Calculated properties

Within PBE0-D3(BJ)//ωB97X-D3(BJ), the gas-phase dissociative electron attachment e⁻ + Zn(dmp)2 → Zn(dmp) + dmp⁻ (dmp: 3-dimethylaminopropyl) (remark: not checked against measurements) is found to have an E_th (thermochemical, 0 K) of 3.30 eV.
the nitrogen vacancy with added oxygen near the interface between Si3N4 and (001) silicon (in the amorphous Si3N4, 2.1 Å away from interface 1) was studied in TASK (remark: one site in one model; one charge is only metastable; includes a wider rearrangement of the stack; the defect moves or rebonds away from this site; the same calculation in HSE06 missed its lab check), where its trap energy E_T − E_V for the 0/-1 transition, referenced to the Si valence band equals -0.83 eV.
Antisite Si on the Hf sublattice neighboring antisite Si on the Hf sublattice (Si_Hf–Si_Hf) in HfSiO4 (I4_1/amd, no. 141) (charge -1, spin 1/2, about C1 symmetry, nucleus: O with 2 Si at 1.64 to 2.07 Å and 1 Hf at 2.18 Å, 2.07 Å from the atom with the most spin) was studied in HSE06 (remark: this charge is never the stable one), where its smallest-magnitude principal value of the ¹⁷O hyperfine tensor equals -42.5 MHz, its oxygen-17 hyperfine interaction tensor eigenvalue with the middle absolute value equals -42.6 MHz, its largest-magnitude principal value of the ¹⁷O hyperfine tensor equals -74.7 MHz and its core contribution to the ¹⁷O Fermi contact term equals 7.94 MHz.
Within r2SCAN+rVV10, monoclinic ZrO2, space group P21/c (film constrained in plane to the (011) net of the polar phase, biaxially strained by +3%, in its own energetically favored orientation) (remark: not checked against measurements) is found to have an energy referenced to the polar Pca21 film of -19.5 meV per formula unit.
Within r²SCAN, S trapped at a vacancy of Zr in ZrN (Fm-3m) (S next to 1 N) (remark: rough, from a coarse k-mesh) is found to have a relaxation volume of 6.4 Å^3.
An O atom (in C3H7O; bonded to C, and to Ga of the surface) of reacted iPrOH (split into C3H7O (on Ga) and H (on N)) on clean GaN(10-10) slab (coverage = 1.01/nm2) was studied in r2SCAN+rVV10 (remark: other products may be lower), where its r(O-C) equals 1.42 Å, its oxygen–gallium bond distance to the surface equals 1.80 Å and its vertical distance above the highest heavy atom of the adsorbate-free surface equals 1.9 Å.
Within PBE0-D3(BJ) on r2SCAN+rVV10 geometries, the reaction Te-O + HF → Te-F + H-O of one molecule with one Te-O bond in amorphous TeO2 network (a single typical 2.13 Å bond between the attacked Te (bound to 4 O) and the leaving O (bound to 2 Te, bond angle 132°)) (remark: a learned potential made the glass; the molecule splits at another bond first; the attacked bond doesn't fully break) is found to have a calculated Γ-point band gap of the product supercell of 4.59 eV.
Within ωB97M-V/SMD//B3LYP-D4, the aqueous cleavage of the Al-O bond of Al(OH)F(H2O)-OAl(OH)2(H2O) (a cluster model of Al2O3) by acid hydrolysis with H3O⁺ (3 further explicit waters, etchant at 1 mol/L, hydrolysis) (remark: this method missed its lab check; includes the metal's uptake of water; the metal may hold too few waters; forms with a further bridge, which can be much lower, were left out) is found to have a Gibbs energy ΔG of the post-reactive complex relative to the reactants at infinite separation (25 °C) of -40.8 kJ mol⁻¹.
the gas-phase oxidative addition Mo(EtCp)2 + Si2H6 → Mo(EtCp)2(SiH3)2 was studied in ωB97M-V//ωB97X-D3(BJ), where its Eckart transmission coefficient κ at 100 °C (highest TS, triplet pathway) equals 1, its Eckart transmission coefficient κ at 200 °C (highest TS, triplet pathway) equals 1, its Eckart transmission coefficient κ at 300 °C (highest TS, triplet pathway) equals 1 and its Eckart transmission coefficient κ at 400 °C (highest TS, triplet pathway) equals 1.
N on O's site near the interface of amorphous Al2O3 on amorphous InGa3Zn2O8 (5.2 Å into the amorphous Al2O3 from interface 1, at a site bonded to 4 Al) was studied in r²SCAN (remark: one site in one model; shallow levels aren't counted; includes a wider rearrangement of the stack; a more oxidized form may be more stable), where its thermodynamically stable charge state with E_F at the valence band maximum of amorphous InGa3Zn2O8 equals 5 e and its most stable charge state when E_F lies at the CBM of a-InGa3Zn2O8 equals -1 e.
Pb at the Cu/β-Si3N4 coincidence phase boundary, (111) plane of Cu against (0001) plane of β-Si3N4 (preferred site, area per solute 0.50 nm², surface cell ratio 9:1, relative rotation 0°, residual Si3N4 strain -0.3% / -0.3%) was studied in r²SCAN (remark: an idealized interface, with no sites tried inside the Si3N4), where its shortest Pb-Cu distance from the solute equals 2.58 Å, its shortest Pb-N distance from the solute equals 3.16 Å, its shortest Pb-Si distance from the solute equals 3.36 Å, its atoms-in-molecules (AIM) charge of the Pb solute atom equals 0.28 e and its Voronoi volume of the Pb solute equals 15.7 Å^3.
B diffusion along the Σ19 (116)[1-10] symmetric tilt grain boundary in bcc Mo was studied in r²SCAN (remark: this method missed its lab check; may depend on the cell's width), where its diffusion activation energy along [33-1], including any defect formation equals 3.30 eV, its activation energy difference relative to bulk diffusion, along the easiest direction equals 0.09 eV and its segregation-corrected activation energy difference, Q_gb + E_seg − Q_bulk (easiest direction) equals -3.32 eV.
the reaction Ni(Me-amd)* → Ni(CH3NC(CH3)NCH2)* + H* on Al-terminated NiAl(100) (Me-amd: N,N'-dimethylacetamidinate) was studied in r2SCAN+rVV10//rev-vdW-DF2 (remark: this method puts whole depositions too far uphill), where its ΔE of reaction with adsorbates at infinite separation equals -0.19 eV.
ZnO:B (P6_3mc, N_B = 5.9×10²⁰ cm⁻³, substitutional on 1.39% of the Zn sublattice) (periodic dopants in charge state q = 0, undoped lattice parameters from r2SCAN, w/o SOC) was studied in TASK on r2SCAN geometries (remark: the same calculation in HSE06 missed its lab check), where its shift of the absorption onset to higher energy on filling the rigid bands of the undoped host with as many electrons equals 0.882 eV, its electron effective mass from the plasma frequency (undoped host, rigid bands, same n) equals 0.398 m_e and its unscreened intraband plasma energy ħω_p of the dopant-free host with the Fermi level rigidly shifted to the same electron density equals 1.43 eV.
Within r2SCAN+rVV10, a surface O atom (bonded to 2 Hf, and to Ta of the adsorbate; 0.6 Å below the adsorbate-free surface's top heavy atom; one of 2 alike) beside the adsorbed product of the step O-H* + Ta(NtBu)(NEt2)3 → O-Ta(NtBu)(NEt2)2* + HNEt2 on hydroxylated m-HfO2(001) at a bridging OH coverage of 7.6 nm⁻² (coverage = 0.95/nm2) (remark: the product may have lower forms) is found to have a shortest O-Hf bond distance of 2.03 Å, a distance from O to its farthest bonded Hf neighbor of 2.12 Å and a bond length between surface O and adsorbate Ta of 2.16 Å.
Within vdW-DF2, Ti(NMe2)4 adsorbed on bare Al(111) (coverage 0.91 per nm², intact) (remark: the same calculation in r2SCAN+rVV10 missed its lab check; partly dissociated, with a bond stretched by over 18%) is found to have an adsorption energy, defined as E(adsorbate/surface) − E(surface) − E(free adsorbate) of -0.73 eV.
Within r²SCAN, an In atom (bonded to 6 O at 2.04 to 2.25 Å) in amorphous In-Ga oxide (In:Ga = 2:1) (defect-free, quenched sample 5) (remark: such values missed their lab check, which had only other elements; a learned potential made the glass) is found to have a ¹¹⁵In NQCC (C_Q) of 200 MHz and a quadrupole asymmetry parameter η of 0.88.
Within RPBE//r2SCAN+rVV10, the reaction Zn* + F* + H(Me2amd)(g) → Zn(Me2amd)* + HF(g) (Me2amd = N,N'-dimethylacetamidinate) at the added Zn atom (originally bonded to 5 F) on ZnF2(110) with one added ZnF2 unit (1.65 nm² cell) (remark: not checked against measurements) is found to have a ligand uptake energy (negative = exothermic) of 0.65 eV.
Within ωB97M-V/SMD//B3LYP-D4 with no outer waters, [Zn(C2H8N2)3]²⁺ dissolved in water (octahedral, singlet, ligand bound by 6 amine N; ligand, in any protonation state: ethylenediamine) is found to have an E_HOMO of -9.403 eV, an energy of the lowest unoccupied molecular orbital (which may be diffuse) of 0.669 eV, a ΔG_solv (implicit solvent) of -728.4 kJ mol⁻¹ and a μ (center-of-mass origin) of 0.01 D.
Within r2SCAN+rVV10, the band of the O-H stretch of hydrogen-bonded OH bonded to two Zn (one mode per cell) at the reacting site before the step O-SiH2(NEt2)* + H2O → O-SiH2(OH)* + HNEt2 (earlier: SiH2(NEt2)2 binds at O-H and loses NEt2 as HNEt2) on a-InGaZnO4 (6.9 OH/nm²) (in-plane cell area of 1.2 nm²) (remark: such values missed their lab check in r2SCAN+rVV10; one small patch, and a learned potential made the glass) is found to have a harmonic frequency ω of 3651 cm⁻¹ and a harmonic frequency ω of the deuterated analog (D for H) of 2658 cm⁻¹.
Within r2SCAN ΔSCF, a Zn atom (with a share of the trapped electrons; neighbours O at 1.94, 1.95 and 2.03 Å; nearest metal In at 2.50 Å; 3.86 Å from the defect) at an O vacancy holding one H (charge -1; as H on metal; the missing O was bonded to 3 In and 1 Zn; nearest metals Zn at 1.7 Å, In at 1.9 Å, In at 2.7 Å, Zn at 3.1 Å and In at 3.2 Å) in amorphous InGaZnO_x (In/Ga/Zn molar ratio 5/1/6) (remark: not checked against measurements; a learned potential made the glass; metals trap two of the electrons, and in HSE06 such forms are almost never as stable as charge +1; without the cell's charged background, about 0.2 eV higher per unit of positive charge) is found to have a core-electron binding energy shift ΔCEBE of Zn 2p from the Zn mean in the defect-free film of 0.13 eV.
Within B3LYP-D4/C-PCM with no outer waters, the aqueous [Ag(CH2N5)(OH)]⁻ ion (linear, singlet, ligand bound by 1 ring N; ligand, in any protonation state: 5-aminotetrazolate) is found to have a highest ν_harm of 3799 cm⁻¹.
Within LC-ωPBE, a near-interface C dangling bond with three Si back-bonds at SiO2/4H-SiC(1-100) (1.2 Å into the 4H-SiC from interface 2, total charge 0, reaction: C• + H2 → C-H + H) (remark: one path at one site in one model; the same calculation in HSE06 missed its lab check) is found to have an E_a,fwd of 0.83 eV, a reverse energy barrier of 0.81 eV and a reaction energy, ΔE of 0.01 eV.
Hf on La's site next to interstitial H in hexagonal La2O3 (P-3m1) (charge +2, C1 symmetry, further mode above the host's phonon bands: the highest of 2, largest on an O with 1 Hf, 3 La and 4 O as neighbours) was studied in r²SCAN, where its harmonic frequency ω equals 666 cm⁻¹.
N on the O site neighboring Ge on the Y site (N_O–Ge_Y) in bixbyite Y2O3 (charge +3, spin 1/2, on the Y site with 6 O at a mean 2.28 Å, about C1 symmetry, nucleus: Y with 6 O at 2.18 to 2.42 Å, 3.3 Å from the atom with the most spin) was studied in HSE06 (remark: the isotropic part lacks core polarization), where its smallest-magnitude principal value of the ⁸⁹Y hyperfine tensor equals -5.13 MHz, its ⁸⁹Y hyperfine A-tensor eigenvalue of second-largest magnitude equals -5.18 MHz and its largest-magnitude principal value of the ⁸⁹Y hyperfine tensor equals -8.56 MHz.
Within HSE06 on r2SCAN geometries, an O atom (neighbours Zn at 1.93 Å (which has 3 O), Zn at 1.93 Å (4 O), Zn at 1.99 Å (4 O), Zn at 2.17 Å (4 O); 3.57 Å from the defect) at an O vacancy holding one H (charge 0; as H on metal; the missing O was bonded to 1 In and 2 Zn; nearest metals Zn at 1.6 Å, In at 2.1 Å, Zn at 2.3 Å, In at 2.9 Å and Zn at 3.4 Å) in In-Zn-O in the amorphous phase (In:Zn at. ratio 1:1) (remark: a learned potential made the glass; this form is never the stable one in HSE06) is found to have a site-projected s spin magnetisation (PAW sphere) of 0.005 electrons and a p-orbital spin population in the atom's PAW sphere of 0.071 electrons.
One impact of a neutral 25 eV Ne atom on Cl/Si(100)-(2×1) (two Cl per dimer, one on each atom) (perpendicular incidence, path 1.91 Å from one Si lying 1.2 Å below the top and 0.14 Å from a second Si lying 2.5 Å below the top, slab temperature 0 K, at the time of largest force on the projectile) was studied in r2SCAN molecular dynamics (remark: one trajectory, not a mean), where its force on the bombarding species equals 41.3 eV/Å, its distance between the projectile and the nearest Si atom equals 1.22 Å and its E_k(projectile) equals 3.76 eV.
the reaction Si3H8* → SiH3SiHSiH3* + H* on Si-terminated NiSi2(111) precovered with 1.7 PF3 per nm² (1.15 nm² cell) was studied in RPBE//rev-vdW-DF2 (remark: the reactant is unbound in this method, so this means little), where its reaction barrier measured from the adsorbed reactant equals 0.72 eV.
the process H2O + SiF3(OHf(OH)3) → SiF3(OH) + Hf(OH)4 in the aqueous phase (1 molar in pure water, molecules treated as undissociated, explicit solvent omitted) was studied in ωB97M-V/SMD//B3LYP-D4 (remark: checked against only a few measurements), where its free energy of reaction ΔG_r (T = 25 °C) equals 28.6 kJ mol⁻¹ and its electronic energy of reaction equals 50.1 kJ mol⁻¹.
A substitutional N atom neighboring a substitutional Ga atom (N_Ge–Ga_Ge) in Ge-I (at the measured lattice, charge -1, spin 1/2, about C3v symmetry, nucleus: Ge with 1 N at 2.08 Å and 3 Ge at 2.50 Å, with the most spin, mean of 3 alike) was studied in DD-PBE0 on HSE06 geometries (remark: the cell is far too small for this state; sensitive to the k-mesh), where its spin density integrated over the atom's Voronoi cell equals 0.062 electrons.
Within HISS, an unsaturated Si bond (backing atoms Ge, Ge, Si) in the vicinity of the boundary between HfO2/SiO2 and Si0.75Ge0.25(001) constrained to the Si in-plane lattice parameter (0.6 Å into the Si0.75Ge0.25 from interface 4, the lower (001) face of Si0.75Ge0.25 against SiO2, total charge +1, reaction: Si-H → bare Si + H on a nearby anion) (remark: one path at one site in one model; the products have a lower arrangement; the same calculation in HSE06 missed its lab check) is found to have a ΔE_FS vs. neutral passivated site and a hole at the Si0.75Ge0.25 valence band maximum of 1.50 eV.
single Sc atom on free-standing ML 1T-HfSe2 with a top-bottom Se vacancy pair at the shortest possible separation was studied in rev-vdW-DF2 on r2SCAN+rVV10 geometries (remark: the same calculation in r2SCAN+rVV10 missed its lab check; the empty opening is metastable), where its −ΔE_ads at the most stable site, relative to the free atom equals 4.09 eV and its ΔE at the most stable site, relative to an adatom on the defect-free sheet equals 0.06 eV.